HfNi4Cu in F-43m, #216 | r2SCAN (remark: metallic, and in good metals electrons carry most of the heat) | κe (Wiedemann–Franz, 300 K) 55 W/m-K | bulk/shear modulus ratio 2.15 | vl 5.51 km s⁻¹ | transverse sound velocity 2.95 km s⁻¹ | average sound speed v_avg 3.30 km s⁻¹ | Debye temperature TD 426 K | minimum phonon thermal conductivity 1.2 W/m-K
ordered NiGe0.75Si0.25 in P21/m, #11 | r2SCAN (remark: metallic, and in good metals electrons carry most of the heat) | κe at 300 K (Wiedemann–Franz, PBEsol) 69 W/m-K | bulk/shear modulus ratio 2.07 | vl 5.77 km s⁻¹ | transverse sound velocity 3.12 km s⁻¹ | average sound speed v_avg 3.49 km s⁻¹ | Debye temperature TD 442 K | minimum phonon thermal conductivity 1.2 W/m-K